First-principles data

PET-MAD, on structures that it relaxed and DFT didn't gives Sc3ZrO(100) surface [Cm, No. 8] (remark: on the Sc3Zr side of (100), next to Sc) a dissociation barrier of adsorbed NH3 (MLIP, on MLIP-relaxed structures) of 0.30 eV and a transition-state energy ETS for dissociative adsorption of NH3 (ML force field for both relaxation and energies) of -0.466 eV.